r2SCAN+rVV10 run on AgCuIn2Te4 [I-4], (101) surface, ending in Ag over Te and, on the other side, ending in Te over In, Te and In finished: mean surface energy = 0.46 J/m², mean tensile surface stress averaged over directions = 0.2 N/m
r2SCAN run on Fe5C2 [C2/c], (100) surface, ending in Fe over Fe and C and, on the other side, ending in Fe over C finished: mean surface energy = 2.11 J/m², mean tensile surface stress averaged over directions = 1.2 N/m